DFT results

zircon-type hafnium(IV) silicate, B_Si-Si_Hf pair, charge state -1, Cs symmetry by HSE06 at r²SCAN's lattice → B–O separation averaged over 2 neighbours of the defect's boron atom (96-site supercell, single-k-point sampling) 1.447 Å